First-principles data

According to r²SCAN, ZrSiC2 (P3m1) (-0.8% biaxial strain in the (0001) plane) has an out-of-plane strain normal to (0001) of 0.392 %.